LDA gives Ga2B4N3P3 (C222, no. 21) a formation energy from the elements of -0.38 eV/atom.
vdW-DF2 gives ScPtZn (Cmcm, no. 63) a formation energy from the elements of -1.02 eV/atom.
r2SCAN gives Hf3Al5B (R32, no. 155) a formation energy from the elements of -0.25 eV/atom.
PET-MAD-S 1.6+D3(BJ) (machine-learned potential) predicts that LaHI2 (R3m, no. 160) has a formation energy from the elements of -1.71 eV/atom.
PET-OMat-S (machine-learned potential) predicts that Ga7P5Sb2 (R3m, no. 160) has a formation energy from the elements of -0.28 eV/atom.
r2SCAN predicts that CsZnP (P63/mmc, no. 194) has a formation energy from the elements of -0.54 eV/atom.
LDA predicts that PbCd5Te6 (R3, no. 146) (remark: doubtful: it includes the strain energy of another functional's geometry) has a formation energy from the elements of -0.28 eV/atom.
LDA gives Cs2PbF6 (P-3m1) a formation energy from the elements of -2.64 eV/atom.
PBEsol predicts that hafnium monosilicide (HfSi) (Cmcm, no. 63) has a formation energy from the elements of -0.90 eV/atom. When HfSi (Pnma) is measured, the formation enthalpy is -34 kcal/mol (298 K, listed as formation energy).
r2SCAN+D3(BJ) gives Al3P2As (Imm2) (remark: doubtful: it includes the strain energy of another functional's geometry) a formation energy from the elements of -0.69 eV/atom.
PBEsol+SOC predicts that Ba2GeTe2F2 (P-4m2, no. 115) has a formation energy from the elements of -2.14 eV/atom.
optB88-vdW gives Al2Ga2AsSb3 (Pmm2) a formation energy from the elements of -0.24 eV/atom.
MS0 predicts that Hf2Ir (P4/mmm, no. 123) has a formation energy from the elements of -0.63 eV/atom.
LDA predicts that MgIn2Te4 (P-42m) has a formation energy from the elements of -0.43 eV/atom.
optB88-vdW gives tetragonal lanthanum orthovanadate (remark: doubtful: it includes the strain energy of another functional's geometry) a formation energy from the elements of -3.38 eV/atom.
SOGGA11 predicts that Tl4O4Cl2IBr (Fmm2) (remark: doubtful: it includes the strain energy of another functional's geometry) has a formation energy from the elements of -0.45 eV/atom.
LAK gives PbCdSn2Se4 (P2/m, no. 10) a formation energy from the elements of -0.47 eV/atom.
PBEsol gives V2Co3Al (P4/mmm) a formation energy from the elements of -0.29 eV/atom.
PBEsol predicts that NbMo3 (Fm-3m, no. 225) has a formation energy from the elements of -0.09 eV/atom.
r2SCAN gives Ru3Rh2Ag (P3m1, no. 156) a formation energy from the elements of 0.16 eV/atom.
r2SCAN predicts that Sc3Zr (Cmmm, no. 65) has a formation energy from the elements of 0.05 eV/atom.
r2SCAN+rVV10 predicts that Ga2Al2BAs5 (R3m, no. 160) has a formation energy from the elements of -0.31 eV/atom.
MACE-MPA-0 (machine-learned potential) predicts that ordered Hf0.5Zr0.5S1.5Se0.5 (Cm, no. 8) (remark: doubtful: it includes the strain energy of another functional's geometry) has a formation energy from the elements of -1.50 eV/atom.
r2SCAN+D3(BJ) predicts that LiAlS2O8 (C2/m, no. 12) has a formation energy from the elements of -2.06 eV/atom.